Simulation summary

| compound | symmetry | theory | result |
|---|---|---|---|
| Tl2ThTeO6 | Fm-3m | r2SCAN | 6s-projected electron count per Tl site in the occupied bands 1.8; mean energy of the filled thallium 6s states measured from the valence band edge -3.05 eV; 6p-projected electron count per Tl site in the occupied bands 0.5; mean energy of the filled thallium 6p states measured from the valence band edge -3.10 eV; 6d-projected electron count per Th site in the occupied bands 1.5; mean energy of the filled thorium 6d states measured from the valence band edge -4.17 eV |
| Fr3LaBr6 | P42/m | r²SCAN+rVV10 | 5d-projected electron count per La site in the occupied bands 1.7; 4f-projected electron count per La site in the occupied bands 0.2; mean energy of the filled lanthanum 4f states measured from the valence band edge -0.46 eV; 4p-projected electron count per Br site in the occupied bands 5.6; mean energy of the filled bromine 4p states measured from the valence band edge -0.78 eV |
| La2ZnAl | Pmm2 | r2SCAN | 5d-projected electron count per La site in the occupied bands 2.5; occupied La 5d band center relative to the Fermi level -1.70 eV; 4f-projected electron count per La site in the occupied bands 0.2; occupied La 4f band center relative to the Fermi level -0.93 eV; 3d-projected electron count per Zn site in the occupied bands 9.9; occupied Zn 3d band center relative to the Fermi level -7.07 eV |
| MnNi9Ga2 | P4/mmm, no. 123 | r2SCAN | 3d-projected electron count per Mn site in the occupied bands 5.7; occupied Mn 3d band center relative to the Fermi level -2.59 eV; 3d-projected electron count per Ni site in the occupied bands 8.8; occupied Ni 3d band center relative to the Fermi level -2.04 eV; 4s-projected electron count per Ga site in the occupied bands 1.3; occupied Ga 4s band center relative to the Fermi level -7.50 eV |